Calculated properties

With r²SCAN, we obtain for silicon substituting for germanium in wurtzite-stannite HgCu$_2$GeS$_4$ [#31] (site fraction 1/4) a substitution energy of -0.93 eV. Calculations on rhodium substituting for iridium (site 1 of 3) in monoclinic Ir$_5$Sc$_6$Mg [#12] (site fraction 1/10) with r2SCAN+rVV10 yield a substitution energy of 0.24 eV. With SevenNet-0 (machine-learned potential), we obtain for iodine substituting for chlorine in cubic MnTlCl$_3$ (site fraction 1/18) a substitution energy of 1.09 eV. With HSE, we obtain for indium substituting for gallium (next to 1 As and 3 P) in hexagonal Ga$_3$P$_2$As [#186] (site fraction 1/24) (remark: doubtful: it includes the strain energy of another functional's geometry) a substitution energy of 0.45 eV. Calculations on tungsten substituting for germanium in cubic Co$_7$Ti$_4$Ge$_6$ [#229] (site fraction 1/12) with PET-OMAD-S (machine-learned potential) yield a substitution energy of 1.88 eV. Calculations on phosphorus substituting for arsenic (site 1 of 3) in monoclinic Ga$_4$In$_2$As$_5$Sb [#5] (site fraction 1/10) with PET-OMat-S (machine-learned potential) yield a substitution energy of -0.01 eV. With GGA-PBEsol, we obtain for bismuth substituting for magnesium in tetragonal MgCs$_3$H$_5$ [#140] (site fraction 1/4) a substitution energy of 2.67 eV. With PET-MAD-S 1.6 (machine-learned potential), we obtain for Mo substituting for Ta in TaPd [P4/nmm] (1 in 16) a substitution energy of 0.81 eV. With r²SCAN, we obtain for palladium substituting for platinum (next to 9 Cu and 3 Pt) in orthorhombic CuPt [#26] (site fraction 1/12) a substitution energy of 0.10 eV. Calculations on nickel substituting for cobalt (next to 4 Co and 8 Fe) in tetragonal PdCo$_3$Fe$_4$ [#139] (site fraction 1/12) with GGA-PBEsol yield a substitution energy of 0.04 eV. Calculations on Pd substituting for Ru in CeRuSi3 [I4mm] (1 in 5) with PET-OMat-S (machine-learned potential) yield a substitution energy of 0.04 eV. Calculations on gallium substituting for germanium (site 1 of 3) in orthorhombic Ni$_3$PdSr$_2$Ge$_4$ [#21] (site fraction 1/12) with HSE yield a substitution energy of 0.09 eV. Calculations on P substituting for S (site 6 of 8) in HfTi2SnS8 [P3m1] (1 in 24) with PET-OMat-S+D3(BJ) (machine-learned potential) yield a substitution energy of 2.15 eV. With r2SCAN+SOC, we obtain for cadmium substituting for zinc (next to 2 Au, 6 Mg and 2 Zn) in monoclinic Zn$_4$Au$_2$Mg$_3$ [#12] (site fraction 1/16) (remark: doubtful: it includes the strain energy of another functional's geometry) a substitution energy of 0.26 eV. With HSE, we obtain for copper substituting for aluminum in tetragonal Al$_2$ZnNi$_3$ [#123] (site fraction 1/8) a substitution energy of 1.49 eV. With r2SCAN+SOC, we obtain for niobium substituting for aluminum in delafossite AlAgO$_2$ [#166] (site fraction 1/13) a substitution energy of 3.33 eV. Calculations on scandium substituting for strontium in distorted perovskite HfSrS$_3$ (site fraction 1/8) with r2SCAN+rVV10 (remark: doubtful) yield a substitution energy of 1.54 eV. With MACE-MPA-0 (machine-learned potential), we obtain for antimony substituting for bismuth (site 1 of 2) in orthorhombic Bi$_2$Ca$_2$O$_7$ [#74] (site fraction 1/8) a substitution energy of -2.36 eV. With PET-OMAD-S (machine-learned potential), we obtain for antimony substituting for bismuth (5-fold site) in triclinic Bi$_2$Pd$_2$Sr [#2] (site fraction 1/12) a substitution energy of -0.53 eV. Calculations on niobium substituting for vanadium in cubic VHfF$_6$ [#225] (site fraction 1/4) with DFT-LDA (remark: doubtful: it includes the strain energy of another functional's geometry) yield a substitution energy of 2.01 eV. Calculations on bismuth substituting for arsenic (site 2 of 3) in orthorhombic Ga$_8$PAs$_5$Sb$_2$ [#25] (site fraction 1/10) with MS1 (remark: doubtful: it includes the strain energy of another functional's geometry) yield a substitution energy of 1.14 eV. With HSE, we obtain for antimony substituting for germanium (site 6 of 8) in monoclinic Ge$_8$SSe$_5$Te$_2$ [#6] (site fraction 1/16) (remark: doubtful: it includes the strain energy of another functional's geometry) a substitution energy of 0.91 eV. With DFT-LDA, we obtain for B substituting for Zn in HgZnSe2 [P-4m2] (1 in 8) (remark: doubtful: it includes the strain energy of another functional's geometry) a substitution energy of 2.36 eV. With r²SCAN, we obtain for antimony substituting for tungsten (site 3 of 3) in orthorhombic MoW$_3$S$_2$Te$_6$ [#25] (site fraction 1/6) (remark: doubtful: it includes the strain energy of another functional's geometry) a substitution energy of 2.84 eV. With r²SCAN, we obtain for germanium substituting for silicon in tetragonal Au$_2$YSi$_2$ [#139] (site fraction 1/10) a substitution energy of 0.25 eV. Calculations on Hf substituting for Ti (3-fold site) in Ti2W2C3 [R3m] (1 in 8) with HSE yield a substitution energy of 0.33 eV. With MACE-MPA-0 (machine-learned potential), we obtain for arsenic substituting for nitrogen (site 1 of 4) in monoclinic TaSr$_2$N$_3$ [#15] (site fraction 1/12) a substitution energy of 1.84 eV. With vdW-DF-cx, we obtain for cadmium substituting for aluminum (next to 10 Al and 3 Co) in hexagonal Al$_5$Co$_2$ [#194] (site fraction 1/20) (remark: doubtful: it includes the strain energy of another functional's geometry) a substitution energy of 1.10 eV. Calculations on Lu substituting for Pt in PtN2 [Pa-3] (1 in 8) with HSE (remark: doubtful: it includes the strain energy of another functional's geometry) yield a substitution energy of -1.14 eV. Calculations on W substituting for Mg in zinc-blende MgSe [F-43m] (1 in 27) with optB88-vdW (remark: doubtful: it includes the strain energy of another functional's geometry) yield a substitution energy of 6.52 eV. Calculations on tin substituting for indium (site 1 of 5) in monoclinic Al$_2$In$_5$Sb$_7$ [#8] (site fraction 1/15) with HSE (remark: doubtful: it includes the strain energy of another functional's geometry) yield a substitution energy of 1.17 eV. Calculations on bromine substituting for tellurium in cubic La$_3$Te$_4$ [#220] (site fraction 1/16) with HSE yield a substitution energy of 0.15 eV.